DFT results

At the DFT (r2SCAN) level, the trigonal Bi<sub>2</sub>ZrHf<sub>3</sub>As<sub>2</sub> (11-20) surface (space group #156) (3.9-Å-thick slab) shows a DOS near E<sub>F</sub> (about ±0.2 eV) of 0.567 states/eV per atom. According to hybrid DFT (HSE06), the (001) surface of MoNiB2 (space group Pnma) (4.5 Å film) has a DOS near E<sub>F</sub> (about ±0.2 eV) of 0.333 states/eV per atom. At the rev-vdW-DF2 level, a (110) slab of WVNbTa (with a thickness of about 11 Å) shows a DOS near E<sub>F</sub> (about ±0.2 eV) of 1.186 states/eV per atom. At the hybrid DFT (HSE06) level, the orthorhombic Ti<sub>3</sub>SiC (001) surface (space group #62) (5.9-Å-thick slab) shows a DOS near E<sub>F</sub> (about ±0.2 eV) of 0.629 states/eV per atom. At the r²SCAN+SOC level, the tetragonal Sn<sub>2</sub>Al<sub>2</sub>Ba (100) surface (space group #129) (10.1-Å-thick slab) shows a DOS near E<sub>F</sub> (about ±0.2 eV) of 0.347 states/eV per atom. At the hybrid DFT (HSE06) level, the cubic AlCuRh<sub>2</sub> (110) surface (space group #225) (10.4-Å-thick slab) (remark: doubtful) shows a DOS near E<sub>F</sub> (about ±0.2 eV) of 0.454 states/eV per atom. According to DFT (r2SCAN), the orthorhombic PtRh<sub>2</sub>V (100) surface (space group #40) (8.6-Å-thick slab) has a DOS near E<sub>F</sub> (about ±0.2 eV) of 1.065 states/eV per atom. At the DFT-PBEsol level, the (110) surface of HfRu2Ge (space group Fm-3m) (4.4 Å film) shows a DOS near E<sub>F</sub> (about ±0.2 eV) of 0.740 states/eV per atom.